{"formula": "A-La₂O₃", "case": "Al incorporated on the La sublattice paired with Al incorporated on the La sublattice (Al_La–Al_La), charge +1, spin 1/2, about C1 symmetry, nucleus: O with 5 La at 2.74 to 2.81 Å and 6 O at 2.96 to 3.14 Å, with the most spin", "xc": "PBEsol on HSE06 geometries", "isotropic ¹⁷O hyperfine coupling a [MHz]": -21.0, "axial ¹⁷O hyperfine coupling b (A∥ = a + 2b) [MHz]": -85.2, "quadrupole coupling eQVzz/h of ¹⁷O [MHz]": -10.2, "net spin on the atom (in its Voronoi cell) [electrons]": 0.611}
{"formula": "H-terminated Si(100)-(2×1) (one H per dimer atom)", "case": "etch step (*Si)2(*SiH)SiF + HF(g) + H2O(g) → (*Si)(*SiH)SiF2 + *SiH + H2O(g) (HF breaking the Si-Si back bond, with H2O as the proton's relay; doped with P; P in place of a subsurface Si, two bonds from the site), 1.18 nm² cell", "xc": "HSE06-D3(BJ)//r2SCAN+rVV10", "remark": "r2SCAN+rVV10 missed its lab check on barriers; a state is metallic, and so sensitive to the k-mesh; for very heavy doping, and the dopant's effect is uncertain by about 0.1 eV; its electronic state is in doubt", "activation barrier (from the adsorbed state) [eV]": 1.45, "transition-state energy (relative to the separated reactants) [eV]": 0.62}
{"formula": "reaction H2O* → OH* + H* on Si-terminated IrSi(011) (axes b < a < c) precovered with 5.1 OH per nm²", "case": "1.57 nm² cell", "xc": "harmonic transition-state theory on r2SCAN+rVV10//rev-vdW-DF2", "remark": "the same calculation in rev-vdW-DF2 missed its lab check on clean surfaces' barriers; the layer rearranges into a higher form than its reference, and a lower one may exist", "log10 of the backward rate constant in s⁻¹ (300 °C, per site at unit coverages)": 3.5}
{"formula": "(101̄0) surface of ruthenium, initially bare, with 2.2 oxygen atoms added per square nanometer", "case": "recoil ejection of O from the surface, kick along the outward normal to the O atom, which has 3 O-Ru bonds to the surface and is outermost, 0.92 nm² cell at 0 K, one trajectory after a recoil of 6.315 eV", "xc": "r2SCAN molecular dynamics", "rise of the O (at 6.38 fs) [Å]": 0.53, "rise of the O (at 14.24 fs) [Å]": 1.06, "rise of the O (at 24.53 fs) [Å]": 1.57, "rise of the O (at 37.46 fs) [Å]": 2.06, "rise of the O (at 55.93 fs) [Å]": 2.57, "rise of the O (at 76.79 fs) [Å]": 3.02}